When a surface N atom (bonded to 2 H and Si, and to Si of the adsorbate; donating an H bond to N; level with the adsorbate-free surface's top heavy atom) beside intact adsorbed SiCl2 on β-Si3N4(0001) with 6.0 NH2 and 6.0 NH per nm² (coverage 0.67 per nm²) is calculated with r2SCAN on r2SCAN+rVV10 geometries (remark: at best metastable, as a reacted form is lower), the N Bader charge (ground state) is -1.77 e and the Bader charge on N in the core-hole state, including the charge of the hole is -1.54 e.